DFT results

r2SCAN+D3(BJ) run on Ga4Se3S (space group P3m1, no. 156), neutral vacant S site, periodic cell with 32 atoms finished: calculated widest DOS gap near the Fermi level EF = 0.459 eV, calculated HOMO-LUMO gap = 0.440 eV